Computed values

| crystal | space group | case | functional | remark | result |
|---|---|---|---|---|---|
| Ti₃CrPt₁₂ | P4/mmm | hafnium substituting for titanium (site 2 of 2), 1 in 6 | PBEsol | - | N(E) within ~0.4 eV of E_F 0.619 states/eV per atom; spin polarization near E_F 37.79 %; total magnetization of the cell 6.549 Bohr magnetons; largest local magnetic moment (spin contribution) 3.129 Bohr magnetons |
| Sr4CrMoO8 | Cmmm | - | AM05 | - | N(E) within ~0.4 eV of E_F 0.286 states/eV per atom; spin polarization near E_F -65.07 %; largest local magnetic moment (spin contribution) 2.377 Bohr magnetons |
| MnCu₆Ga | Amm2 | tin substituting for gallium, 1 in 4 | PBEsol | - | N(E) within ~0.4 eV of E_F 0.418 states/eV per atom; total magnetization of the cell 0.035 Bohr magnetons; largest local magnetic moment (spin contribution) 3.650 Bohr magnetons |
| Mn₂Fe₅Co | I4/mmm | gold substituting for cobalt, 1 in 4 | optPBE-vdW | - | N(E) within ~0.4 eV of E_F 1.255 states/eV per atom; spin polarization near E_F 20.66 %; total magnetization of the cell 65.08 Bohr magnetons; largest local magnetic moment (spin contribution) 2.584 Bohr magnetons |
| Ca₂Cu₃AlGe₄ | P4̄m2 | gallium substituting for germanium (site 2 of 3), 12.5% Ga | HSE06 | - | N(E) within ~0.4 eV of E_F 0.211 states/eV per atom |
| Hf₂Ge | I4/mcm | niobium substituting for hafnium, 1 in 16 | r2SCAN | - | N(E) within ~0.4 eV of E_F 0.373 states/eV per atom |
| Ba₂Au | P3̄m1 | nickel substituting for gold, 1 in 9 | HISS | - | N(E) within ~0.4 eV of E_F 0.721 states/eV per atom |
| W₃MoRu₁₂ | Pmm2 | neutral vacancy on the ruthenium sublattice (site 2 of 8), 32-atom cell | PBEsol | - | N(E) within ~0.4 eV of E_F 0.975 states/eV per atom |
| Rh₇Pt | Fm3̄m | - | WC | - | N(E) within ~0.4 eV of E_F 1.422 states/eV per atom |
| Ca2MgNi2 | C2/m | Mn substituting for Mg, 1 in 7 | PBEsol | - | N(E) within ~0.4 eV of E_F 0.521 states/eV per atom; spin polarization near E_F -2.47 %; total magnetization of the cell 4.441 Bohr magnetons; largest local magnetic moment (spin contribution) 3.532 Bohr magnetons |
| W₂MoVS₈ | Imm2 | phosphorus substituting for sulfur (site 3 of 4), 1 in 16 | r2SCAN-L | - | N(E) within ~0.4 eV of E_F 0.420 states/eV per atom |
| L10 VIr | P4/mmm | Ga substituting for Ir, 25% Ga | r2SCAN+SOC | - | N(E) within ~0.4 eV of E_F 0.884 states/eV per atom |
| Ta₁₃Mo₃ | Amm2 | neutral helium interstitial defect, 32-atom cell | r2SCAN+SOC | - | N(E) within ~0.4 eV of E_F 0.993 states/eV per atom |
| In₂BiSbS₄ | P2/m | - | AM05 | - | N(E) within ~0.4 eV of E_F 0.167 states/eV per atom |
| Cr₃GaC₂ | P6₃/mmc | - | r2SCAN+rVV10 | - | N(E) within ~0.4 eV of E_F 0.453 states/eV per atom; spin polarization near E_F 43.78 %; largest local magnetic moment (spin contribution) 1.860 Bohr magnetons |
| La2VRh3As4 | P-4m2 | neutral H interstitial, 30-atom cell | r2SCAN | - | N(E) within ~0.4 eV of E_F 0.453 states/eV per atom; spin polarization near E_F 8.40 %; total magnetization of the cell 6.494 Bohr magnetons; largest local magnetic moment (spin contribution) 2.084 Bohr magnetons |
| Ca₂PtAu | Amm2 | neutral antisite platinum on the gold sublattice, 24-atom cell | LDA | - | N(E) within ~0.4 eV of E_F 0.359 states/eV per atom |
| Ti₂VMo₅N₄ | Pmm2 | - | OFR2 | - | N(E) within ~0.4 eV of E_F 0.557 states/eV per atom |
| LaAuAgGe₂ | I4̄m2 | - | HSE12 | - | N(E) within ~0.4 eV of E_F 0.199 states/eV per atom; VRH shear modulus G 51.66 GPa; Hill Young's modulus E_H 131.2 GPa; elastic modulus C11 159.5 GPa; elastic modulus C12 47.21 GPa; elastic modulus C13 72.30 GPa |
| In₄Sn₄BiSb₃ | P4̄3m | - | rMS-RPBEl | doubtful | N(E) within ~0.4 eV of E_F 0.345 states/eV per atom |
| Mg3RhAg | C2/c | In substituting for Mg (next to 2 Ag, 9 Mg and 3 Rh), 1 in 18 | PBEsol | - | N(E) within ~0.4 eV of E_F 0.387 states/eV per atom |
| Zr₂Pt₃NiSi₄ | P4̄m2 | neutral vacancy on the nickel sublattice, 40-atom cell | r2SCAN+rVV10 | doubtful: the average over energy may be far from the value at the Fermi level itself, and can even change the other way | N(E) within ~0.4 eV of E_F 0.329 states/eV per atom |
| MgSc₃Ru₂ | P4/mmm | nickel substituting for ruthenium, 1 in 8 | AM05 | - | N(E) within ~0.4 eV of E_F 0.567 states/eV per atom |
| SrY2Sn9 | P4/mmm | In substituting for Sn (site 1 of 4), 1 in 18 | r2SCAN+SOC | - | N(E) within ~0.4 eV of E_F 0.434 states/eV per atom |